DFT (PBEsol) gives GaAlAs2 (Pmn21) (remark: without LO-TO splitting) a highest zone-center phonon frequency of 353 cm⁻¹.